Computed values

We ran PET-OMat-S (machine-learned potential) on tantalum arsenide (I4_1md, #109) (+0.8% isotropic strain within the (001) plane) and found that its E_strained − E_unstrained is 2.322 meV per atom and its mean biaxial stress (tension positive) is 2.554 GPa. When CuAu-ordered Ga0.5Al0.5N (under uniaxial strain of -2% in the [001] direction) is calculated with DFT (r2SCAN), the E_strained − E_unstrained is 2.312 meV per atom and the σ (uniaxial, tension positive) is -3.391 GPa. We ran MACE-MPA-0 (machine-learned potential) on CdZn3S2Se2 (R3m) (-1.2% biaxial strain in the (11-20) plane) and found that its E_strained − E_unstrained is 2.241 meV per atom and its mean biaxial stress (tension positive) is -1.281 GPa. We ran MACE-MPA-0 (machine-learned potential) on KBa4Sb3O (I4/mcm, #140) (under uniaxial strain of +1% in the [001] direction) and found that its E_strained − E_unstrained is 0.454 meV per atom and its σ (uniaxial, tension positive) is 0.400 GPa. We ran DFT (PBEsol) on CuAu-ordered In0.5Ga0.5Sb (P-4m2, #115) (under uniaxial strain of -1.2% in the [100] direction) and found that its E_strained − E_unstrained is 0.893 meV per atom and its σ (uniaxial, tension positive) is -0.771 GPa. When Sn7Si (P3m1) (+0.75% biaxial strain in the (0001) plane) is calculated with GFN1-xTB (tight binding), the E_strained − E_unstrained is 1.350 meV per atom and the mean biaxial stress (tension positive) is 0.876 GPa. When CoNi2Cu2 (R3m, #160) ((0001)-plane biaxial strain: +1%, cell clamped out of plane) is calculated with SevenNet-l3i5 (machine-learned potential), the E_strained − E_unstrained is 3.277 meV per atom and the mean biaxial stress (tension positive) is 4.536 GPa. When InGa6AlN8 (P-42m, #111) (-2.4% isotropic strain within the (001) plane) is calculated with DFT (PBE), the E_strained − E_unstrained is 11.34 meV per atom and the mean biaxial stress (tension positive) is -6.013 GPa. When YRe2SiC (Cmcm, #63) ([001], [010] shear strain component = +1.5%) is calculated with PET-MAD-S 1.6 (machine-learned potential), the E_strained − E_unstrained is 0.914 meV per atom and the shear component of the stress tensor is 1.238 GPa. When Pb2HfTiO6 (R3m, #160) (+1.5% isotropic strain within the (11-20) plane) is calculated with PET-OMat-S (machine-learned potential), the E_strained − E_unstrained is 3.633 meV per atom and the mean biaxial stress (tension positive) is 2.765 GPa. We ran DFT (PBE) on half-Heusler yttrium platinum antimonide (+2% isotropic strain within the (001) plane) and found that its E_strained − E_unstrained is 9.474 meV per atom and its mean biaxial stress (tension positive) is 3.110 GPa. When distrontium cuprate (Immm, #71) (+0.5% isotropic strain within the (001) plane) is calculated with PET-OMat-S (machine-learned potential), the E_strained − E_unstrained is 0.378 meV per atom and the mean biaxial stress (tension positive) is 0.801 GPa. We ran PET-MAD-S 1.6 (machine-learned potential) on beta-MoGe2 (I4/mmm) (+1% biaxial strain in the (001) plane, other dimensions held) and found that its E_strained − E_unstrained is 3.740 meV per atom and its mean biaxial stress (tension positive) is 3.922 GPa. When YSc4N5 (Immm, #71) (+1.6% isotropic strain within the (001) plane) is calculated with DFT (PBEsol), the E_strained − E_unstrained is 8.086 meV per atom and the mean biaxial stress (tension positive) is 6.901 GPa. When HfZrNb2O8 (Amm2, #38) (+2% isotropic strain within the (001) plane) is calculated with DFT (r2SCAN), the E_strained − E_unstrained is 15.62 meV per atom and the mean biaxial stress (tension positive) is 11.57 GPa. When a two-dimensional (2D) nanosheet of ordered Hf0.8Zr0.2Se2 (ε_biax = +2.4% in plane) is calculated with DFT (r2SCAN), the E_strained − E_unstrained is 12.42 meV per atom and the average in-plane stress σ2D (+ tensile, − compressive) is 1.962 N/m.